Calculated properties

Dy4O5Se (P-3m1, no. 164) was studied in G₀W₀@r2SCAN (remark: 4f levels left out), where its offset of the lowest direct bandgap above the fundamental bandgap in one-shot GW before excitonic corrections equals 0.08 eV.

Nb2InN (P-3m1, no. 164) was studied in DFT (r2SCAN), where its magnetic moment per atom equals 0.00 Bohr magnetons per atom.

Within r2SCANh, KInTe2 (I4/mcm, no. 140) is found to have a magnetic moment per atom of 0.00 Bohr magnetons per atom.

Within DFT (r2SCAN), CsCo20As6 (Cmmm) is found to have an elongation ratio of the Wulff shape of 1.02, a proportion of the equilibrium particle surface occupied by the dominant facet type of 76 % and an average surface energy of the equilibrium crystal shape of 0.52 J/m2.